Simulation summary

1. LuTiO3Cl (C2/m), (100) surface, 9.5 Å film: CHGNet 0.3.0+D3(BJ) (machine-learned potential) surface energy 1.06 J m⁻²
2. Hf3VO8 (Cm): GGA-PBE average distance from Hf to its 5 nearest neighbors 2.062 angstrom
3. PbTe (P6₃/mmc), (010) surface plane, 11.6 Å film: revTPSS conduction band minimum below the vacuum level 4.27 eV [measured: PbTe (phase not stated): electron affinity 4.6 eV (77 K)]
4. MoCoSi (Pnma), (100) surface plane, 12.1 Å film: GGA-PBE surface energy 3.07 J m⁻²
5. NaHFCl (R3m), (112̄0) surface plane, 6.1 Å film: PBE0@PBE conduction band minimum below the vacuum level 1.40 eV
6. Ag3Au3In2 (Pmm2): PET-OMat-S (machine-learned potential) (remark: doubtful: it relaxed to a cell whose proportions differ from the given one's by over 8%) atomic volume 19.6 A^3/atom
7. ScBS₂O (Cc): r²SCAN (remark: doubtful: the cell and its end members may not have kept one structure) mixing energy relative to ScBO₃ and ScBS₃ in the R3̄c structure 17.66 meV/atom
8. Li₂TaNbO₆ (R3), neutral Nb-on-Ta antisite (Nb_Ta), 40-atom cell, from the pure elements: PET-OMat-S (machine-learned potential) formation enthalpy 1.14 eV
9. w-BN (P63mc), (11-20) surface, 12.7 Å film: GGA-PBEsol conduction band minimum below the vacuum level 2.79 eV [measured: BN (cubic, F-43m): electron affinity -0.3 eV]
10. ZnGaPS (R3m), (112̄0) surface plane, 5.7 Å film: GGA-PBEsol conduction band minimum below the vacuum level 4.57 eV
11. BiSbTe₃ (P2₁/m), 2D slab, 2 layers: PET-OMat-S+D3(BJ) (machine-learned potential) energy of cleavage 0.40 J m⁻²
12. BaCaGa4P4 (P-3m1), neutral Ca interstitial, 30-atom cell, from the pure elements: PET-MAD-S 1.6 (machine-learned potential) formation enthalpy -0.18 eV